Computed values

hybrid DFT (HSE06) predicts that the (001) surface of CaCl2-type CaBr2 (Pnnm) (8.6 Å film) has a calculated Eg of 5.7 eV.
HSE06@PBE gives Si2GeN4 (P21/m) a calculated Eg of 5.2 eV.